| Compound | Case | Functional | Remark | Result |
|---|---|---|---|---|
| reaction Ti(N(CH3)2)2(NH3)Cl* → Ti(N(CH3)2)2(NH3)* + Cl* on N/Ti-terminated TiN(100) | - | RPBE//rev-vdW-DF2 | this method puts whole depositions too far uphill | ΔrE for separately adsorbed species 0.51 eV |
| Si(100)-(2×1) surface made up of H–Si–Si–NH₂ dimers with all NH₂ groups on one side of the row | band of the symmetric N-H stretch of NH2 bonded to Si (the lower in wavenumber of 2 such; one mode per cell) at the reacting site after the step N-H* + MoO2Cl2 → N-MoO2Cl* + HCl, 1.2 nm² per periodic cell | PBEsol | the product may have lower forms | ν̃_harm 3375 cm-1 |
| gas-phase reaction ZnH(tBu) → ZnH2 + Me2C=CH2 | - | transition-state theory on CCSD(T)//PBE0-D3(BJ) | not checked against measurements | log10 k_uni (s⁻¹) in the high-pressure limit at 200 °C -7.2; log10 k_uni (s⁻¹) in the high-pressure limit at 300 °C -3.5; log10 k_uni (s⁻¹) in the high-pressure limit at 400 °C -0.9 |
| a free-standing (0001) film of 4 cation layers cut from hexagonal (P-3m1) La2O3 | indexed on a 3.9 × 3.9 × 6.1 Å cell, bare | PBEsol on r2SCAN+rVV10 geometries | not checked against measurements | surface energy (mean of both faces) 0.8 J/m^2; energy relative to the bulk hexagonal (P-3m1) phase 331.0 meV per cation; size of the vacuum-level shift from one face to the other 0.00 eV |
| a-HfO₂ (6.7 OH/nm²) | reaction O-H* + hexyne → O-(hexyne·H)* (hexyne = 3-hexyne), supercell area 1.19 nm², p_gas = 10 Pa | transition-state theory on optB88-vdW//r2SCAN+rVV10 | r2SCAN+rVV10 missed its lab check on sticking probabilities; a lower path may exist; one patch of a glass that a learned potential made | Arrhenius activation energy of the reaction from the adsorbed state at 250 °C 1.66 eV; lg(k/s⁻¹) for the reaction starting from the adsorbed state, 250 °C -5.2; log10 kr (reverse reaction, kr in s⁻¹) at 250 °C -11.9; log10 γ (γ = reaction probability per collision) at 250 °C -13.5 |
| tetragonal P42/nmc HfO₂ co-doped with Sc on 12.5% of cation sites and F on 6.25% of anion sites | unstressed, disorder represented by a single Hf₂₈Sc₄O₆₀F₄ quasirandom cell | r2SCAN+rVV10 | not checked against measurements; the tetragonal cell is distorted, and is tetragonal only on average | shortest axis of the pseudocubic unit cell 5.048 Å; intermediate-length cell edge in the pseudocubic setting 5.077 Å; longest cell edge in the pseudocubic setting 5.176 Å |
| Al(CH₃)I adsorbed on the (110) facet of Al₃Ti with Al as the terminating layer | - | RPBE//rev-vdW-DF2 | the same calculation in rev-vdW-DF2 missed its lab check | formation energy ΔEf with respect to solid aluminum and gaseous CH₄, HI and H₂ -1.07 eV |
| [VO(O₂)(OH)₂]⁻(aq) | roughly square pyramidal, singlet, ligand bound by 2 O; ligand, in any protonation state: peroxide | ωB97M-V/SMD//B3LYP-D4 with no outer waters | - | lowest Wiberg bond order from V to the ligand's O 0.69; highest Wiberg bond order from V to the ligand's O 0.70; V–oxo Wiberg bond index 1.87; WBO(V–OH) 0.80 |
| amorphous In-Ga oxide (In:Ga = 1:1) | metal with a share of the trapped electrons at an O vacancy holding one H (charge -1; with two electrons trapped on metals) | r2SCAN ΔSCF | not checked against measurements; a learned potential made the glass; some sites may ionize in a larger cell; most sites are probably less stable than at charge +1 | 1σ spread of the Ga 2p core-level binding-energy shift over 4 sites where that atom is Ga 0.06 eV; 1σ spread of the In 3d core-level binding-energy shift over 13 sites where that atom is In 0.32 eV |
| polar Pca2_1 Hf₀.₅Zr₀.₅O₂(111) slab between the (0001) faces of two ruthenium electrodes shorted together | 6 cation layers, ordered alloy, hcp Ru strained to match the film, abrupt interfaces, single domain, P referenced to cubic fluorite, 1/4 extra O per outermost cation at the top interface, P pointing away from that interface | HSE06 band edges on the r2SCAN+rVV10 line-up | this method missed its lab check | electron barrier height for polarization directed away from the interface 2.32 eV; electron barrier height for polarization directed toward the interface 2.47 eV; depth of the valence-band maximum below the electrode Fermi level (P away from the interface) 3.41 eV; hole barrier height for polarization directed toward the interface 3.27 eV |
| amorphous oxide with a metal composition of In:Ga:Zn = 1:1:4 | O atom (bonded to 4 Zn; 2.82 Å from the defect) at interstitial H (charge -1; as H on metal; nearest metals Zn at 1.6 Å, Zn at 1.9 Å, Zn at 2.6 Å, Zn at 2.8 Å and Zn at 2.9 Å) | LAK on r2SCAN geometries | such values missed their lab check; a learned potential made the glass; usually not the lowest form at this charge; includes a lasting rearrangement of the glass | electric quadrupole coupling constant C_Q of the O-17 nucleus -1.65 MHz |
| amorphous In-Ga-Zn oxide (In:Ga:Zn = 1:1:2) | O atom (bonded to 1 Ga and 2 Zn; 3.45 Å from the defect) at an O vacancy holding one H (charge +1; as H on metal; the missing O was bonded to 1 In, 1 Ga and 2 Zn; nearest metals Zn at 2.0 Å, Zn at 2.0 Å, In at 2.2 Å, Ga at 2.5 Å and Zn at 3.4 Å) | LAK on r2SCAN geometries | such values missed their lab check; a learned potential made the glass | electric quadrupole coupling constant C_Q of the O-17 nucleus 4.07 MHz |
| In-Zn-O in the amorphous phase (In:Zn at. ratio 1:3) | In atom (bonded to 5 O at 2.10 to 2.20 Å), quenched sample no. 1, free of defects | r2SCAN with semicore states | such values missed their lab check, which had only other elements; a learned potential made the glass; the sign means little, as η is near 1 | C_Q (e²qQ/h) of ¹¹⁵In 240 MHz |
| ZrO₂:Ge (polar orthorhombic, Pca2_1) with Ge on 3.12% of cation sites and 1.56% of O sites vacant, the vacancies uncompensated | unstressed, disorder represented by a single Zr₃₁GeO₆₃ quasirandom cell | r2SCAN+rVV10 | - | mean qB(Ge) 1.36 e; mean qB(Zr) 2.69 e; mean qB(O) -1.34 e |
| bare Ru(0001) versus methylated amorphous SiO2 (a model of SiOCH), with 2.8 Si-CH3 and 1.4 OH per nm² | initial uptake of bis(ethylcyclopentadienyl)ruthenium after the inhibitor 1,3-dimethylimidazol-2-ylidene (100 Pa; a layer with a one-molecule gap in each cell wherever it stays), precursor at 10 Pa | transition-state theory on r2SCAN+rVV10 (no better than guessing on published processes) | this method missed its lab check on sticking probabilities; first steps on ideal surfaces, not a film's selectivity; one patch of a glass that a learned potential made; the slab may have a lower form; this approach missed its lab check on selectivity; uptake on Ru(0001) is rough; uptake on SiOCH may be too high | lg of the substrate-to-substrate uptake rate ratio, Ru(0001) divided by SiOCH, T = 250 °C 15.3; lg of the substrate-to-substrate uptake rate ratio, Ru(0001) divided by SiOCH, T = 350 °C 12.0 |
| reaction of HF with Si(OH)₃–OSiH₃ (model compound for SiO₂) that cleaves the Si–O linkage in aqueous solution | 4 additional explicit water molecules, 1 M etchant, associative mechanism | LC-ωPBE-D3(BJ)/SMD//B3LYP-D4 | this method missed its lab check; the change with temperature is unreliable | log10 of the Eyring rate constant per bond (s⁻¹) at 80 °C and 1 M etchant 2.1 |